Computed values

At the rev-vdW-DF2//r2SCAN+rVV10 level, pristine 4H-SiC(11-20) slab after HF adsorption at 7.5 per nm² (1.07 nm² surface cell) (remark: r2SCAN+rVV10 missed its lab check on level shifts) shows a shift of the vacuum level from the unmodified surface (against the potential deep in the slab) of 0.35 eV.

At the rev-vdW-DF2//r2SCAN+rVV10 level, originally adsorbate-free Si(111) in the (2×2) adatom/rest-atom reconstruction, with 7.8 Cl nm⁻² added by adsorption (1.53 nm² surface cell) (remark: a rebuilt layer, which a real surface needn't reach; r2SCAN+rVV10 missed its lab check on level shifts) shows a shift of the vacuum level from the unmodified surface (against the potential deep in the slab) of 0.84 eV.

At the rev-vdW-DF2//r2SCAN+rVV10 level, initially bare tetragonal SrTiO3(001), SrO-ended, after replacing 5.0 O per nm² by 2 Br each (1.21 nm² cell) (remark: a rebuilt layer, which a real surface needn't reach) shows a shift of the vacuum level from the unmodified surface (against the potential deep in the slab) of 2.14 eV.

At the RPBE//r2SCAN+rVV10 level, HBr-modified α-MoO3(010) (5.4 molecules/nm² adsorbed on the bare surface) (1.29 nm² surface cell) (remark: a rebuilt layer, which a real surface needn't reach; the slab may be too thin) shows a shift of the vacuum level from the unmodified surface (against the potential deep in the slab) of -0.54 eV.

At the HSE06//r2SCAN+rVV10 level, HF-adsorbed rutile GeO2(110) (surface density 5.6 HF nm⁻², no preadsorbed species) (1.07 nm² surface cell) (remark: sensitive to the slab's thickness) shows a shift of the vacuum level from the unmodified surface (against the potential deep in the slab) of -0.18 eV.

At the RPBE//r2SCAN+rVV10 level, the previously adsorbate-free (110) face of GaAs loaded with 8.9 HCl per square nanometer (1.35 nm² surface cell) (remark: a rebuilt layer, which a real surface needn't reach; r2SCAN+rVV10 missed its lab check on level shifts) shows a shift of the vacuum level from the unmodified surface (against the potential deep in the slab) of 0.41 eV.

At the rev-vdW-DF2//r2SCAN+rVV10 level, a rearranged form of bare β-Si3N4(0001), after replacing 2.7 N per nm² by 3 Br each (1.50 nm² cell) (remark: a rebuilt layer, which a real surface needn't reach) shows a shift of the vacuum level from the unmodified surface (against the potential deep in the slab) of -0.05 eV.

According to rev-vdW-DF2//r2SCAN+rVV10, MgO(111) (hydroxylated, initial bridging OH: 13.1 nm⁻², OH replaced by Cl: 13.1 nm⁻²) (0.92 nm² surface cell) (remark: a rebuilt layer, which a real surface needn't reach) has a shift of the vacuum level from the unmodified surface (against the potential deep in the slab) of 4.10 eV.

According to HSE06//r2SCAN+rVV10, GaN(10-10), with one F on each top Ga and one H on each top N, after replacing 3.0 N per nm² by 3 F each (0.99 nm² cell) (remark: a rebuilt layer, which a real surface needn't reach) has a shift of the vacuum level from the unmodified surface (against the potential deep in the slab) of 0.42 eV.

According to rev-vdW-DF2//r2SCAN+rVV10, initially bare m-WO3(001) after adsorption of 3.7 HF/nm² (1.08 nm² surface cell) has a shift of the vacuum level from the unmodified surface (against the potential deep in the slab) of 0.07 eV.

At the RPBE//r2SCAN+rVV10 level, initially bare rutile SnO2(110), after adsorbing 4.7 HF per nm² (1.29 nm² cell) (remark: sensitive to the slab's thickness) shows a shift of the vacuum level from the unmodified surface (against the potential deep in the slab) of 0.32 eV.

According to HSE06//r2SCAN+rVV10, Ge(100)-(2×1), with one H on each dimer atom, after replacing 1.6 H per nm² by Cl (1.28 nm² cell) (remark: r2SCAN+rVV10 missed its lab check on level shifts) has a shift of the vacuum level from the unmodified surface (against the potential deep in the slab) of 0.62 eV.

According to r2SCAN+rVV10, diamond(100)-(2×1), with one H on each dimer atom, after replacing 4.0 H per nm² by Cl (1.01 nm² surface cell) (remark: this method missed its lab check on level shifts) has a shift of the vacuum level from the unmodified surface (against the potential deep in the slab) of 1.44 eV.

At the rev-vdW-DF2//r2SCAN+rVV10 level, the reconstructed hydroxylated (0001) surface of hexagonal La2O3, carrying OH groups, following adsorption of 5.0 HCl per nm² (1.20 nm² surface cell) (remark: a rebuilt layer, which a real surface needn't reach) shows a shift of the vacuum level from the unmodified surface (against the potential deep in the slab) of 0.93 eV.

At the r2SCAN+rVV10 level, anatase TiO2(101), fluorinated (5.2 terminal + 5.2 bridging F nm⁻²), with 0.9 O nm⁻² each exchanged for 2 F (1.16 nm² surface cell) (remark: a rebuilt layer, which a real surface needn't reach) shows a shift of the vacuum level from the unmodified surface (against the potential deep in the slab) of -0.28 eV.

At the HSE06//r2SCAN+rVV10 level, the clean In0.5Ga0.5As(110) surface after uptake of 5.5 Cl atoms/nm² (1.46 nm² surface cell) (remark: a rebuilt layer, which a real surface needn't reach; r2SCAN+rVV10 missed its lab check on level shifts; the alloy is an ordered stand-in) shows a shift of the vacuum level from the unmodified surface (against the potential deep in the slab) of 1.71 eV.

At the HSE06//r2SCAN+rVV10 level, initially bare InP(110), after adsorbing 24.5 O per nm² (1.47 nm² cell) (remark: a rebuilt layer, which a real surface needn't reach; r2SCAN+rVV10 missed its lab check on level shifts) shows a shift of the vacuum level from the unmodified surface (against the potential deep in the slab) of 1.74 eV.

According to r2SCAN+rVV10, the (0001) surface of AlN, three quarters of its topmost aluminum atoms capped by OH and the remainder by H2O, following adsorption of 2.0 HCl per square nanometer (1.00 nm² surface cell) (remark: a rebuilt layer, which a real surface needn't reach; the polar slab has an unscreened field; the starting surface has a lower form) has a shift of the vacuum level from the unmodified surface (against the potential deep in the slab) of 1.28 eV.

According to rev-vdW-DF2//r2SCAN+rVV10, Cl-covered buckled-dimer Si0.5Ge0.5(100)-p(2×2) (9.8 Cl per nm², starting from the bare surface) (1.23 nm² surface cell) (remark: a rebuilt layer, which a real surface needn't reach; one random arrangement of the alloy; r2SCAN+rVV10 missed its lab check on level shifts) has a shift of the vacuum level from the unmodified surface (against the potential deep in the slab) of 0.41 eV.

According to RPBE//r2SCAN+rVV10, monolayer MoS2, after adsorbing 5.7 H per nm² (1.40 nm² cell) (remark: a rebuilt layer, which a real surface needn't reach; its electronic state is in doubt) has a shift of the vacuum level from the unmodified surface (against the potential deep in the slab) of -0.32 eV.

According to rev-vdW-DF2//r2SCAN+rVV10, an otherwise bare amorphous Al2O3 slab carrying 9.9 adsorbed HBr per nm² (1.11 nm² surface cell) (remark: a rebuilt layer, which a real surface needn't reach; one patch of a glass that a learned potential made) has a shift of the vacuum level from the unmodified surface (against the potential deep in the slab) of 1.59 eV.